First-principles data

With DFT-r2SCAN, we obtain for a (10-10) slab of Ti3In (ca. 10 Å thick, outermost indium exchanged for aluminum) a calculated band gap of 0.00 eV.

Calculations on the (1 1 0) surface plane of HfAuCuZn (F-43m) (4.5 Å thick) with DFT-PBEsol yield a surface energy of 1.52 J/m².